Computed values

A hydrogen interstitial next to a nitrogen vacancy in beta-N4Si3 (space group P6_3/m) (on N bonded to 3 Si at 1.73 Å on average, magnetization 0 μB per cell at charge 0 and 1 μB per cell at charge -1, not the lowest-energy form at charge -1) was studied in HISS + one-dimensional multiphonon theory with HSE06 coupling (remark: one charge is never the lowest (negative U); such values missed their lab check badly, and real capture can be far faster), where its electron trapping cross-section at room temperature, direct multiphonon mechanism, trap charge 0 before capture equals 2.8e-16 cm².
Within r²SCAN + one-dimensional multiphonon theory with HSE06 coupling, a zinc-on-gallium antisite defect next to tungsten incorporated on the indium sublattice in GaInO4Zn (space group P2/m) (ordered cation arrangement, at the In site with 6 O nearest neighbours, mean distance 2.19 Å, net magnetization 1 μB in charge state +1 and 2 μB in charge state 0, metastable structure in charge state +1) (remark: one charge would lose its carrier to a band; other routes probably dominate; such values missed their lab check badly, and real capture can be far faster) is found to have an electron trapping cross-section at room temperature, direct multiphonon mechanism, trap charge +1 before capture of 2.3e-21 cm² and a σp (direct multiphonon, 300 K, q = 0) of 1.2e-20 cm².